Within rVV10, C15H26O3S (space group P1) (at 1 GPa) (remark: doubtful: the cell may not be fully relaxed) is found to have a unit-cell edge length a of 5.002 angstrom, a unit-cell parameter b of 6.194 angstrom, a c-axis length of 12.13 angstrom, a theoretical density of 1.387 g cm⁻³ and a volumetric strain of -5.669 %.